Mo(110) (bare) against a-Si3N4 terminated by NH2 at 4.3 per nm² and NH at 4.3 per nm², initial uptake of MoCl5 after the inhibitor butyl(dimethylamino)dimethylsilane (100 Pa; a layer with a one-molecule gap in each cell wherever it stays), precursor at 10 Pa by transition-state theory on optB88-vdW//r²SCAN+rVV10 (no better than guessing on published processes) (remark: r2SCAN+rVV10 missed its lab check on sticking probabilities; first steps on ideal surfaces, not a film's selectivity; one patch of a glass that a learned potential made; the slab has a lower form; this approach missed its lab check on selectivity; uptake on Mo(110) is rough; uptake on Si3N4 may be too high) -> log10 of the uptake rate on Mo(110) over that on Si3N4 (250 °C) 0.0, log10 of the uptake rate on Mo(110) over that on Si3N4 (400 °C) 0.0, log10 of the uptake rate on Mo(110) over that on Si3N4 (550 °C) 0.4